We ran DFT-r2SCAN on NbCoNi4 intermetallic (F-43m, cubic) and found that its net spin moment is 0.35 μ_B/atom.
When Sc3Co2ZnIn3 intermetallic (P-6, hexagonal) is calculated with DFT-r2SCAN, the net spin moment is 0.09 μ_B/atom.
When MnFeRuAl intermetallic (F-43m, cubic) is calculated with DFT-r2SCAN, the net spin moment is 0.00 μ_B/atom.
We ran DFT-r2SCAN on Co2PdPt intermetallic (P4/nmm, tetragonal) and found that its net spin moment is 1.17 μ_B/atom.
We ran r2SCAN+rVV10 on C12H16Cl3N8Ru (C2/c, monoclinic) and found that its net spin moment is 0.00 μ_B/atom.
When Cs2MoBr5Cl (Fmm2, orthorhombic) is calculated with r2SCAN+U+rVV10, the net spin moment is 0.00 μ_B/atom.
When Ca5Ga2Sn intermetallic (I4/mcm, tetragonal) is calculated with DFT-r2SCAN, the net spin moment is 0.00 μ_B/atom.
We ran DFT-r2SCAN on Mn3Ni12Sb (manganese nickel antimonide) (P4/mmm, tetragonal) and found that its net spin moment is 1.09 μ_B/atom.